Simulation summary

CHGNet 0.3.0 (machine-learned potential) gives Ba2Bi2O2S3 (space group C2/m, No. 12) (under biaxial strain of -2.25% in the (100) plane) an energy relative to the unstrained structure of 1.874 meV per atom and an average in-plane stress (σxx + σyy)/2 (tensile > 0) of -0.523 GPa.

PET-OMat-S (machine-learned potential) predicts that ordered Mn3In0.5Ga0.5C (space group Fm-3m, No. 225) ([001] axis strained by +2%, remaining dimensions unchanged) has an energy relative to the unstrained structure of 3.168 meV per atom and an applied uniaxial stress (σ > 0 for tension) of 4.046 GPa.

SevenNet-0 (machine-learned potential) gives La2PdCuGe2 (lanthanum palladium copper germanide) (space group P-6m2, No. 187) (under uniaxial strain of +0.8% in the [1-100] direction) an energy relative to the unstrained structure of 0.266 meV per atom and an applied uniaxial stress (σ > 0 for tension) of 0.470 GPa.

GAM predicts that GeO4Zr (space group Cmmm, No. 65) (under biaxial strain of +3% in the (001) plane) has an energy relative to the unstrained structure of 17.28 meV per atom and an average in-plane stress (σxx + σyy)/2 (tensile > 0) of 8.022 GPa.

SevenNet-l3i5 (machine-learned potential) predicts that γ-TiCu (space group P4/nmm) (+3% biaxial strain in the (110) plane) has an energy relative to the unstrained structure of 17.27 meV per atom and an average in-plane stress (σxx + σyy)/2 (tensile > 0) of 6.107 GPa.

r2SCAN+SOC gives intermetallic Rb2LiBi (space group Cmcm, No. 63) (under biaxial strain of -1% in the (001) plane) an energy relative to the unstrained structure of 0.623 meV per atom and an average in-plane stress (σxx + σyy)/2 (tensile > 0) of -0.244 GPa.

PET-MAD-S 1.6 (machine-learned potential) predicts that AsCa2O7V (space group Cm, No. 8) (under uniaxial strain of +0.5% in the [100] direction) has an energy relative to the unstrained structure of 0.119 meV per atom and an applied uniaxial stress (σ > 0 for tension) of 0.526 GPa.

LDA predicts that wurtzite AlSb (under biaxial strain of -0.75% in the (0001) plane) has an energy relative to the unstrained structure of 1.322 meV per atom and an average in-plane stress (σxx + σyy)/2 (tensile > 0) of -0.970 GPa.

r2SCAN gives AlPSZn (space group R3m, No. 160) (under biaxial strain of -1% in the (10-10) plane) an energy relative to the unstrained structure of 2.113 meV per atom and an average in-plane stress (σxx + σyy)/2 (tensile > 0) of -1.661 GPa.

r2SCAN+D3(BJ) predicts that ordered MgS0.4Te0.6 (space group I-4m2, No. 119) (strained +1.8% in shear between [110] and [001]) has an energy relative to the unstrained structure of 0.597 meV per atom and a shear component of the stress tensor of 0.386 GPa.

PET-OMAD-S (machine-learned potential) gives B1 OSr (under biaxial strain of -1.2% in the (110) plane) an energy relative to the unstrained structure of 2.769 meV per atom and an average in-plane stress (σxx + σyy)/2 (tensile > 0) of -2.221 GPa.

HISS predicts that Hf2Ge (hafnium germanide) (space group I4/mcm, No. 140) (under biaxial strain of -2% in the (001) plane) (remark: doubtful) has an energy relative to the unstrained structure of 13.90 meV per atom.